compound; symmetry; case; method; remark; result; experiment
V3LaO6; #86; -; r2SCAN+U; -; calculated band gap 0.8 eV; -
Hg3Cd2Te5; R3m; -; r2SCAN+rVV10; -; volume 35 Å³ per atom; -
ordered Ga0.75Al0.25N; #31; -; HSE06; -; net magnetic moment 0.0 μB per atom; -
CuAsF5; #9; -; r2SCAN+rVV10; -; net magnetic moment 0.0 μB per atom; -
Ga2Ni3Sb4; #12; -; r2SCAN+rVV10; -; formation energy -0.2 eV per atom; -
Ta3N2; #157; -; r2SCAN; -; volume 12 Å³ per atom; -
CuB2O4; #15; -; r2SCAN+U; -; "density 4.56 g/cm³; energy above competing phases 111 meV/atom"; CuB2O4 (I-42d): density = 3.86 g/cm³ (powder)
orthorhombic Ca2Si; #62; -; HSE06; -; calculated least direct gap 0.67 eV; band gap = 0.9 eV (298 K, from conductivity slope or optical absorption edge, not stated which)
V2ZrO6; #61; -; r2SCAN+U; the magnetic order is undecided; "largest atomic moment 0.84 μB; magnetisation 0.25 T; lead of parallel spins over the best other order 0.0 meV per magnetic atom"; -
La5P3Te; C2/m; -; HSE06; -; formation energy -1.6 eV per atom; -
AuYTeS; #156; -; r2SCAN+rVV10; -; calculated band gap 1.3 eV; -
WGa2N4; #91; -; r2SCAN; -; formation energy -0.3 eV per atom; -
NiPd2Ag; P4/mmm; (111) surface; r2SCAN; -; surface energy 1.3 J/m²; -
SnCuP; #164; -; r2SCAN+rVV10; -; volume 19 Å³ per atom; -
FeVHfC; #107; double counting: fixed, bands: pbesol, kelvin: 600; PBEsol+DMFT at 600 K with a fixed double counting, paramagnetic; -; "paramagnet's gap by DMFT 0.0 eV; mass enhancement by DMFT 1.87; electronic heat capacity coefficient γ by DMFT, per formula unit 20.7 mJ/(mol K²); paramagnet's largest lasting local moment along one axis by DMFT 0.77 μB; largest instantaneous local moment along one axis by DMFT 1.89 μB"; -
Sc2Si5Sb3; #156; -; r2SCAN+rVV10; -; volume 23 Å³ per atom; -
LiAsN2; #122; (110) facet; r2SCAN; -; surface energy 1.7 J/m²; -
Be3Mn; #166; -; r2SCAN; -; "largest atomic moment 3.50 μB; magnetisation 0.00 T; size of the spin polarisation at Fermi level 0.00 %; lead of parallel spins over the best other order -145 meV per magnetic atom"; -
LaMnBi; P21/m; -; r2SCAN+rVV10; -; "density 8.17 g/cm³; cohesive energy 3.93 eV/atom; states at Fermi level 0.366 per eV per atom"; -
MgTiNb2; P4/nmm; -; r2SCAN; -; net magnetic moment 0.0 μB per atom; -
LiMgHf2Ir2AlSn; R3m; -; r2SCAN; -; volume 16 Å³ per atom; -
Co2Si; I4/mcm; (211) surface; r2SCAN; -; work function 4.7 eV; -
TeO2; #60; -; r2SCAN+D4; -; formation energy -1.1 eV per atom; TeO2 (P41212): formation enthalpy = -77.1 kcal/mol (298 K)
Ba2As; #14; -; r2SCAN+rVV10; -; net magnetic moment 0.0 μB per atom; -
FeMnGe; #164; (0001) facet; r2SCAN; -; surface energy 1.2 J/m²; -
CaZrN2; R-3m; -; r2SCAN+rVV10; -; "density 5.02 g/cm³; cohesive energy 6.28 eV/atom"; -
Au2O2F6; #2; -; r2SCAN+rVV10; -; calculated band gap 0.8 eV; -
VThO4; #14; -; HSE06; -; formation energy -3.2 eV per atom; -
Ag2NiZr; #63; -; r2SCAN; -; net magnetic moment 0.0 μB per atom; -
ordered Sn0.25Ge0.25Si0.5; #11; -; r2SCAN; -; net magnetic moment 0.0 μB per atom; -
HfMn2F12; #148; -; r2SCAN+U; -; "shear modulus 11 GPa; Young's modulus 23 GPa"; -
MgCu6O8; #225; -; r2SCAN; the magnetic order is undecided; net magnetic moment 0.1 μB per atom; -